Calculated properties

At the r2SCAN meta-GGA level, the (001) surface of NaO₂Cl [C2/c] (thickness t = 11.4 Å) shows a surface energy of 0.23 J/m².
According to MACE-MPA-0 (machine-learned potential), the (100) surface of RhCu₂In [I-4m2] (thickness t = 7.8 Å) has a surface energy of 1.21 J/m².
At the r2SCAN meta-GGA level, the (100) surface of TaSi₂C₃ [I-4m2] (thickness t = 4.8 Å) shows a surface energy of 2.04 J/m².
At the GGA-PBEsol level, the (11-20) surface of Mn₄ZnGaC₂ [P-6m2] (thickness t = 5.7 Å) shows a surface energy of 2.32 J/m².
At the rMS-RPBEl level, the (100) surface of Pb2FeTaO6 [I4/m] (8.4 Å film) (remark: not the ground state; doubtful: it includes the strain energy of another functional's geometry) shows a surface energy of 0.74 J/m².
According to GGA-PBEsol, the (110) surface of Ag₄Cu [Pmmm] (thickness t = 9.1 Å) has a surface energy of 1.09 J/m².
According to PET-OMat-S (machine-learned potential), the (110) surface of CoPdNi2 [P4/mmm] (3.6 Å film) has a surface energy of 2.00 J/m².
According to HISS, the (100) surface of ScAlGe [P4/nmm] (thickness t = 15.4 Å) (remark: doubtful: it includes the strain energy of another functional's geometry) has a surface energy of 1.22 J/m².
According to vdW-DF3-opt2, the (010) surface of Cs2SnHg2Te4 [C2/m] (9.4 Å film) (remark: doubtful: it includes the strain energy of another functional's geometry) has a surface energy of 0.31 J/m².
According to GGA-PBEsol, the (100) surface of Ti3Al [I4/mmm] (3.9 Å film) has a surface energy of 1.89 J/m².
At the HSE06 hybrid DFT level, the (101) surface of SrMnSb₂ [P4/nmm] (thickness t = 8.1 Å) (remark: not the ground state; doubtful: it includes the strain energy of another functional's geometry) shows a surface energy of 0.86 J/m².
According to r2SCAN meta-GGA, the (110) surface of CrRu5Si4 [P4/mmm] (8.2 Å film) (remark: not the ground state) has a surface energy of 1.98 J/m².
At the r2SCAN meta-GGA level, the (110) surface of Li₂SiO₃ (lithium metasilicate) [Cmc2₁] (thickness t = 9.3 Å) shows a surface energy of 1.08 J/m².
According to HSE06 hybrid DFT, the (110) surface of MgHfZrAg [P4mm] (8.9 Å film) (remark: doubtful: it includes the strain energy of another functional's geometry) has a surface energy of 1.64 J/m².
According to GGA-PBEsol, the (11-20) surface of RhPd [P3m1] (thickness t = 9.5 Å) has a surface energy of 2.34 J/m².
According to r2SCAN+SOC, the (001) surface of ScIrAl₂ [Cmcm] (thickness t = 10.5 Å) has a surface energy of 1.70 J/m².
According to PET-OMat-S (machine-learned potential), the (110) surface of ordered BaSe₀.₅Te₀.₅ [P4/mmm] (thickness t = 6.8 Å) has a surface energy of 0.23 J/m².
At the GGA-PBEsol level, the (10-10) surface of Zr₆Ga₂Al [P-62m] (thickness t = 13.0 Å) shows a surface energy of 1.96 J/m².
At the DFT-LDA level, the (0001) surface of Fe₂Co₂Ge [R-3m] (thickness t = 8.2 Å) (remark: doubtful: it includes the strain energy of another functional's geometry) shows a surface energy of 2.60 J/m².
At the SG4 level, the (001) surface of Hf₂PtGa₂ [C2/m] (thickness t = 8.6 Å) (remark: doubtful: it includes the strain energy of another functional's geometry) shows a surface energy of 2.01 J/m².
At the GGA-PBEsol level, the (010) surface of CdHg₂S₃ [Cc] (thickness t = 6.2 Å) shows a surface energy of 0.36 J/m².
At the DFT-LDA level, the (110) surface of Y₄NbN₅ [I4] (thickness t = 15.8 Å) (remark: doubtful: it includes the strain energy of another functional's geometry) shows a surface energy of 2.15 J/m².
At the HSE06 hybrid DFT level, the (001) surface of InSnSe₃ [P-1] (thickness t = 7.2 Å) (remark: doubtful: it includes the strain energy of another functional's geometry) shows a surface energy of 0.12 J/m².
According to HSE06 hybrid DFT, the (110) surface of BaCa₂Mg [P4/mmm] (thickness t = 11.1 Å) (remark: doubtful: it includes the strain energy of another functional's geometry) has a surface energy of 0.40 J/m².